formula  space group  case  functional  remark  result
CuAl2  I4/mcm  Si-C pair (Si on Cu's site and interstitial C), θ phase structure, 96-site supercell, 5.62 Å apart, sharing no host neighbours, C beside 4 Al  RPBE on rescaled r2SCAN geometries  not checked against measurements; the lone Si has another site of nearly the same energy; may not be converged with the k-mesh  binding energy of the complex (positive if association is favoured) -0.016 eV
amorphous Si2N2O surface with 1.7 NH2/nm², 3.4 OH/nm² and 3.4 NH/nm²  -  etch step (*N)(*O)2SiF + HF(g) → (*O)2SiF2 + *NH (HF breaking the Si-N back bond), Si with F at 1.59 Å, O at 1.62 and 1.62 Å and N at 1.70 Å in the initial state, 1.70 Å bond ruptured, 1.18 nm² per cell  r2SCAN+rVV10  one patch of a glass that a learned potential made; one site of one small amorphous model; the surface is metastable, as it has a lower form  zero-point vibrational energy (ZPVE) correction to the barrier height from the adsorbed state -0.08 eV; zero-point correction to the barrier measured from the separated reactants -0.01 eV; vibrational zero-point correction to ΔE_ads of the unreacted molecule 0.07 eV
reaction Rh(EtCp)(cod)* → Rh(cyclo[CCH2CH2CHCHCH2CH2CH])(EtCp)* + H* on Rh(100)  -  cod: 1,5-cyclooctadiene  harmonic transition-state theory on r2SCAN+rVV10//rev-vdW-DF2  the same calculation in rev-vdW-DF2 missed its lab check on barriers; an adsorbed state has a lower form, perhaps behind a barrier; the path may rise further; only an estimate, as no saddle converged; further bonds break past the saddle  log10 k_f(200 °C) in s⁻¹ 11.3; log10 k_f(300 °C) in s⁻¹ 11.5; log10 k_f(400 °C) in s⁻¹ 11.6
Pb adatom on single-layer 1T-HfS2  -  -  transition-state theory on PBEsol with r2SCAN+rVV10's prefactor  the same calculation in r2SCAN+rVV10 missed its lab check on barriers  adatom hop rate per path along the easy diffusion direction at 25 °C 400000 s⁻¹; adatom hop rate per path along the easy diffusion direction at 100 °C 9.5e+06 s⁻¹; adatom hop rate per path along the easy diffusion direction at 250 °C 3.5e+08 s⁻¹; adatom hop rate per path along the easy diffusion direction at 400 °C 2.6e+09 s⁻¹
ruthenia  P4_2/mnm, #136  fluorine trapped by the ruthenium vacancy, F at Ru vacancy, 2 Ru and 2 O neighbours, host O displaced off lattice sites, vacancy formation included, F2 gas and elemental Ru references  r2SCAN  not checked against measurements; run without spin, though r2SCAN would give the crystal moments  heat of solution without zero-point correction 3.39 eV; ZPE-corrected solution energy 3.42 eV
one oxygen atom on free-standing monolayer hexagonal BN with a four-atom pore made by removing one N and its three neighbours  -  at its deepest site  rev-vdW-DF2 on r2SCAN+rVV10 geometries  bonds of the sheet break open  total m_spin 1.87 μB
tungsten hemicarbide  P-31m, #162  niobium at an interstitial site (Nb_i)  optB86b-vdW on r2SCAN geometries  not checked against measurements; it pushes an atom of W off its site  Nb defect formation energy (reference: elemental bulk Nb) 5.17 eV
the fifth intermediate in the aqueous cleavage of the Si-N bond of Si(OSiH3)2(NH2)-NHSiH3 (a cluster model of silicon oxynitride) by HF with H3PO4  -  3 further explicit waters, etchant at 1 mol/L, its parts already together, associative path; at this point: adduct  ωB97M-V/SMD//B3LYP-D4  -  Si(central)–N(leaving) Wiberg index 0.47; IAO net charge q(Si) of the central atom 1.82 e; partial charge on the leaving nitrogen from intrinsic atomic orbital analysis -0.92 e; Wiberg bond order of the new Si–F bond 0.51
ordered Hf0.5Zr0.5O2  Pc, #7  manganese incorporated on the hafnium sublattice (MnHf), polar orthorhombic phase, Hf and Zr in alternate (001) planes, charge -2, spin 5/2, about C1 symmetry, nucleus: Hf with 7 O at 2.05 to 2.28 Å, 3.69 Å from the atom with the most spin  HSE06  hardly checked against measurements for such a metal; the isotropic part lacks core polarization  ¹⁷⁷Hf A-tensor eigenvalue of smallest magnitude 0.58 MHz; ¹⁷⁷Hf principal hyperfine coupling constant (middle by magnitude) 0.66 MHz; hafnium-177 hyperfine interaction tensor eigenvalue farthest from zero 0.89 MHz
monoclinic hafnium(IV) oxide  P2_1/c, #14  rhodium incorporated on the hafnium sublattice (RhHf), charge +2, spin 3/2, about C1 symmetry, nucleus: Rh with 6 O at 1.85 to 2.13 Å, part of the defect and with the most spin  r2SCAN on HSE06 geometries  transition-metal guests' couplings missed their lab check; a lower, rearranged state exists; the orbital term is left out, and may be large  isotropic ¹⁰³Rh hyperfine coupling a 24.2 MHz; anisotropic ¹⁰³Rh hyperfine constant b (A∥ = a + 2b) -5.61 MHz
the reaction Me-amd* + CH3OH* → HMe-amd* + CH3O* on Co(0001)  -  HMe-amd: N,N'-dimethylacetamidine, Me-amd: N,N'-dimethylacetamidinate  harmonic transition-state theory on r2SCAN+rVV10//rev-vdW-DF2  the same calculation in rev-vdW-DF2 missed its lab check on barriers  log10 of the forward rate constant in site⁻¹ s⁻¹ at 200 °C and unit coverages 10.8; log10 of the forward rate constant in site⁻¹ s⁻¹ at 300 °C and unit coverages 10.9; log10 of the forward rate constant in site⁻¹ s⁻¹ at 400 °C and unit coverages 11.0; base-10 logarithm of the per-site reverse rate constant in s⁻¹ at 300 °C and unit coverages 8.3
wurtzite aluminium nitride  -  complex of gallium incorporated on the aluminum sublattice and an aluminum vacancy defect (GaAl–VAl), charge -1, spin 1, about C1 symmetry, nucleus: N with 3 Al at 1.80 to 1.82 Å, 3.45 Å from the atom with the most spin  HSE06  -  ¹⁴N Fermi contact hyperfine constant 3.41 MHz; axial part b of the ¹⁴N hyperfine interaction (A∥ = a_iso + 2b) 2.24 MHz; ¹⁴N nuclear quadrupole coupling constant 0.34 MHz; asymmetry parameter of the electric-field-gradient (EFG) tensor 0.75; local spin population from Voronoi analysis 0.091 electrons; s-projected spin magnetization within the atom's PAW sphere 0.004 electrons
HfF4(100) plus one HfF4 unit  -  reaction Hf(HCOO)* + F* + HCOOH(g) → Hf(HCOO)2* + HF(g) at the added Hf atom (originally bonded to 6 F), 1.52 nm² surface cell  RPBE//r2SCAN+rVV10  not checked against measurements  energy change on ligand uptake 0.11 eV
uncovered (0001) face of ruthenium  -  band of the rock of CH3 bonded to C (mixed with the antisymmetric N-C stretch of CH bonded to two C and N; the highest in wavenumber of 5 such; 2 modes per cell) at the reacting site after the step SiH3(NiPr2) → SiH3* + NiPr2*, cell area 1.0 nm²  r2SCAN+rVV10  not checked against measurements; the product may have lower forms  IR intensity per cell from the dynamic dipole normal to the surface 1.5 km/mol
EtCpH adsorbed on Al-terminated Ni2Al3(10-11)  -  EtCpH: 1-ethylcyclopentadiene  r2SCAN+rVV10//rev-vdW-DF2  the same calculation in rev-vdW-DF2 missed its lab check  chemisorption or physisorption energy (negative if bound) -2.10 eV; E_f (vs. CH4(g), H2(g)) 5.92 eV
the reaction Ir(hfac)(CO)2(g) + chd(g) → Ir(s) + 7/6 C6H6(g) + 2 CF3CHO(g) + 2 CO(g)  -  chd: 1,3-cyclohexadiene, hfac: hexafluoroacetylacetonate  CCSD(T) with measured sublimation enthalpies  -  change in enthalpy on reaction, ΔH, at 298 K 1.23 eV
amorphous indium gallium oxide with an atomic In:Ga ratio of 3:1  -  In atom (bonded to 5 O at 2.04 to 2.30 Å), quenched structure 6, no defects  r2SCAN with semicore states  such values missed their lab check, which had only other elements; a learned potential made the glass  ¹¹⁵In NMR quadrupolar coupling parameter C_Q -205 MHz
beta-trisilicon tetranitride  -  complex of carbon incorporated on the nitrogen sublattice and a silicon-on-nitrogen antisite (CN–SiN), charge +1, spin 1/2, on the N site with 3 Si at a mean 1.73 Å and the N site with 3 Si at a mean 1.73 Å, about C1 symmetry, nucleus: Si with 3 N at 1.73 to 1.76 Å and 1 C at 1.86 Å, 2.88 Å from the atom with the most spin  HSE06  this charge is never the stable one; the isotropic part lacks core polarization  ²⁹Si A-tensor principal component of least magnitude -21.9 MHz; intermediate-magnitude principal value of the ²⁹Si hyperfine tensor -22.6 MHz; ²⁹Si A-tensor eigenvalue of greatest magnitude -26.8 MHz
Cu  Fm-3m  ordered alloy with Cr on 1 of 16 Cu sites, neutral Cu15Cr cell of symmetry Im-3m, in tension along [110], other stresses relaxed  RPBE  not checked against measurements; earlier instabilities weren't tested  ideal tensile strength (ITS, first local maximum in true stress) 4.29 GPa; ε_eng at peak tensile stress 7.5 %; change in ideal tensile strength relative to the pure host -3.1 %
Ca-doped zinc-blende ZnS (16.7% of cations replaced)  -  zero stress, one Zn40Ca8S48 special quasirandom structure (SQS)  LDA  not checked against measurements  energy relative to the wurtzite phase 7.9 meV per formula unit
2H-phase MoS2 (P63/mmc) with 1% Br-for-S substitution (dopant concentration 3.7×10²⁰ cm⁻³)  -  bulk layered host, neutral dopants in periodic supercell geometry, lattice held at undoped r2SCAN+rVV10 values, site sym. m, w/o SOC  LAK on r2SCAN+rVV10 geometries  not checked against measurements; another form is close in energy, and other methods may prefer it  M_tot per dopant 1 μB; local magnetic moment of Br 0.07 μB; magnetic moment on the atoms neighboring Br 0.95 μB
amorphous oxide with a metal composition of In:Ga:Zn = 5:1:6  -  O atom (bonded to 2 In and 2 Zn at 2.02 to 2.13 Å), quenched structure 7, no defects  LAK on r2SCAN geometries  such values missed their lab check; a learned potential made the glass  ¹⁷O NMR quadrupolar coupling parameter C_Q 2.87 MHz
diffusion of the pair of substitutional As and a vacancy on Si sites along the Σ9 (221)[1-10] symmetric tilt grain boundary in diamond-cubic Si  -  charge 0  DD-PBE0  not checked against measurements  migration energy along [11-4] 1.49 eV
HCl/NiSi2(111) (Si-terminated, Si precoverage 10.4 nm⁻²)  -  surface cell area 1.15 nm²  r2SCAN+rVV10//rev-vdW-DF2  the same calculation in rev-vdW-DF2 missed its lab check on clean surfaces  chemisorption or physisorption energy (negative if bound) -0.42 eV; change in adsorption energy relative to the clean surface (positive = weaker binding) -0.23 eV
β-gallium sesquioxide  C2/m, #12  palladium incorporated on the gallium sublattice (PdGa), octahedrally coordinated Ga site, q = +1, defect density 1e20 cm⁻³, without phonon-carrier scattering  HSE06 (partly with r2SCAN force constants) + T-matrix and Boltzmann transport  the same calculation in r2SCAN missed its lab check on dopants that give free carriers  ⟨τ_ph-def⁻¹⟩ at 1.5 THz (mass difference only) 0.14 ns⁻¹; ⟨τ_ph-def⁻¹⟩ at 2 THz (mass difference only) 0.58 ns⁻¹; ⟨τ_ph-def⁻¹⟩ at 3 THz (mass difference only) 5.1 ns⁻¹; ⟨τ_ph-def⁻¹⟩ at 4 THz (mass difference only) 20 ns⁻¹; ⟨τ_ph-def⁻¹⟩ at 6 THz (mass difference only) 11 ns⁻¹
SiO2 on Si0.5Ge0.5(001) strained to Si  -  Si dangling bond (backed by two Si and one Ge, a centre of the Pb family) near the interface, 0.9 Å into the Si0.5Ge0.5 from interface 1, total charge 0, reaction: Si• + HCl → Si-Cl + H  RPBE  one path at one site in one model; the released atom ends up bonded, not free; the products have a lower arrangement; not checked against measurements  energy of the final state with respect to the neutral dangling bond plus free HCl 0.79 eV
polar orthorhombic (Pca21) HfO2 with Ba on 6.25% of the cation sites and Nb on 12.5% of the cation sites  -  stress-free, one quasi-random Hf26Nb4Ba2O64 cell  r2SCAN  not checked against measurements  K_VRH 170 GPa; G_VRH 95 GPa
Ti-substituted Pca2₁ HfO2, 12.5% of cation sites  -  lattice-matched to the polar phase's (001) plane under +2% biaxial strain, own minimum-energy orientation, cation disorder from a single Hf28Ti4O64 SQS  PBEsol  not checked against measurements  ΔE relative to the polar Pca2_1 film -12.4 meV per formula unit
amorphous In2O3  -  In atom (bonded to 6 O at 2.09 to 2.36 Å) (the lower in coupling of 2 such), defect-free, quenched sample 5  LAK on r2SCAN geometries  such values missed their lab check, which had only other elements; a learned potential made the glass  ¹¹⁵In NMR quadrupolar coupling parameter C_Q -156 MHz
the gas-phase protolysis W(OH)3Cl2 + H2O → W(OH)4Cl + HCl  -  -  CCSD(T)//ωB97X-D3(BJ)  the same calculation in ωB97M-V missed its lab check on transition metals' reaction enthalpies; strong spin-orbit coupling is left out  heat of reaction ΔH at 298 K 11.3 kJ mol⁻¹
4H-SiC  P63mc  Sc on Si's site next to Ti on Si's site, 4H polytype, charge 0, spin 1/2, on the quasi-cubic site of Si and the quasi-cubic site of Si, about C1 symmetry, nucleus: Ti with 4 C at 1.93 to 2.02 Å, part of the defect, 5.13 Å from the atom with the most spin  PBEsol on HSE06 geometries  not checked against measurements  C_Q(⁴⁷Ti) -17.7 MHz
AuAl  P2_1/m, #11  O at a vacancy of Au near Au on Al's site, replacing one 2e Al atom whose nearest neighbor is Au at 2.61 Å, cell with β = 92°  PBEsol  not checked against measurements; may depend on the cell's size  formation energy relative to that of interstitial O next to a vacancy of Al, vacancy on the 2e Al site whose nearest neighbor is Au at 2.61 Å -1.43 eV